We ran RPBE//rev-vdW-DF2 on CH2C adsorbed on Ir(111) precovered with 3.9 N per nm² (1.03 nm² cell) (remark: the same calculation in rev-vdW-DF2 missed its lab check on clean surfaces) and found that its formation energy w.r.t. CH4(g) + H2(g) is 2.52 eV and its coverage-induced change in adsorption energy from the clean surface (positive if weaker) is 0.43 eV.